Simulation summary

According to DD-RSH-CAM, interstitial nitrogen in GaSb has a N–Ga nearest-neighbour bond length for charge 0 of 1.87 Å and a N–Ga nearest-neighbour bond length for charge -1 of 1.85 Å.